Simulation summary

* rhombohedral BiGaSnTe (space group R3m), Sn-site P, 1 in every 7 substituted: r2SCAN+D3(BJ) lattice parameter a 4.253 angstrom, cell length c 25.43 angstrom, average distance from the impurity site to the 4 nearest atoms 2.595 angstrom, change in cell volume per atom -2.459 %
* tetragonal CaNbIr2Al (space group I-4m2): r²SCAN lattice parameter a 4.170 angstrom, cell length c 11.10 angstrom, volumetric mass density 9.371 g/cm³, average nearest-neighbor distance ⟨dNN⟩ 2.693 angstrom, shortest interatomic distance d_min 2.562 angstrom
* hexagonal Hf2MnCo3 (space group P63/mmc): r²SCAN (remark: not the ground state) lattice parameter a 4.985 angstrom, cell length c 7.833 angstrom
* cubic IrCo7 (space group Fm-3m), Co-site Cu (next to 12 Co), 1 in every 28 substituted: PBEsol lattice parameter a 7.058 angstrom, average distance from the impurity site to the 12 nearest atoms 2.513 angstrom, change in cell volume per atom 0.187 %
* monoclinic Ga7P2As2Sb3 (space group Cm), Sb-site Ge (site 1 of 3), 1 in every 9 substituted: r²SCAN lattice parameter a 7.078 angstrom, lattice parameter b 4.064 angstrom, cell length c 23.67 angstrom, average distance from the impurity site to the 4 nearest atoms 2.405 angstrom, change in cell volume per atom -1.552 %
* YPtAu2 (space group I4/mmm): r²SCAN lattice parameter a 4.118 angstrom, cell length c 8.865 angstrom, volumetric mass density 14.97 g/cm³, average nearest-neighbor distance ⟨dNN⟩ 2.912 angstrom, shortest interatomic distance d_min 2.912 angstrom
* monoclinic AuIn (space group P21/m): r²SCAN lattice parameter a 3.696 angstrom, lattice parameter b 4.254 angstrom, cell length c 5.666 angstrom
* purple gold (AuAl2), Au-site Ge, 1 in every 8 substituted: r²SCAN lattice parameter a 6.008 angstrom, average distance from the impurity site to the 8 nearest atoms 2.692 angstrom, change in cell volume per atom 0.127 %
* trigonal Y3Ag2Al (space group P-3m1): r²SCAN lattice parameter a 5.115 angstrom, cell length c 6.318 angstrom, volumetric mass density 5.910 g/cm³, average nearest-neighbor distance ⟨dNN⟩ 3.084 angstrom, shortest interatomic distance d_min 3.046 angstrom
* orthorhombic LaNiAuSn2 (space group Cmme), Sn-site Sb (5-fold site), 1 in every 12 substituted: r²SCAN lattice parameter a 6.466 angstrom, lattice parameter b 6.492 angstrom, cell length c 10.47 angstrom, average distance from the impurity site to the 5 nearest atoms 2.761 angstrom, change in cell volume per atom 0.073 %
* orthorhombic CuSiO3 (copper metasilicate) (space group Pmma), Cu-site Au, 1 in every 6 substituted: r2SCAN+rVV10 (remark: not the ground state) lattice parameter a 8.752 angstrom, lattice parameter b 2.867 angstrom, cell length c 4.619 angstrom, average distance from the impurity site to the 4 nearest atoms 2.084 angstrom, change in cell volume per atom 3.393 %
* rhombohedral IrNiSi4 (space group R-3m), Si-site Ge (4-fold site), 1 in every 16 substituted: r²SCAN lattice parameter a 3.922 angstrom, cell length c 19.31 angstrom, average distance from the impurity site to the 4 nearest atoms 2.449 angstrom, change in cell volume per atom 0.935 %
* BaSrRu2O6 (space group I-42m), Nb substituting for Ru, 1 in 6: r²SCAN lattice parameter a 5.630 angstrom, cell length c 8.010 angstrom, average distance from the impurity site to the 6 nearest atoms 1.980 angstrom, change in cell volume per atom 0.978 %
* monoclinic ScCu2InO4 (space group C2/m), Sc-site Sr, 1 in every 4 substituted: r²SCAN lattice parameter a 11.64 angstrom, lattice parameter b 3.333 angstrom, cell length c 11.50 angstrom, average distance from the impurity site to the 6 nearest atoms 2.425 angstrom, change in cell volume per atom 4.099 %
* monoclinic Mg3GaAlN4 (space group Cc): PBEsol lattice parameter a 9.997 angstrom, lattice parameter b 7.253 angstrom, cell length c 5.496 angstrom
* orthorhombic SrPbHf2O6 (space group Amm2), Pb-site In, 1 in every 4 substituted: HSE06 lattice parameter a 4.130 angstrom, lattice parameter b 8.223 angstrom, cell length c 8.229 angstrom, average distance from the impurity site to the 4 nearest atoms 2.269 angstrom, change in cell volume per atom -0.270 %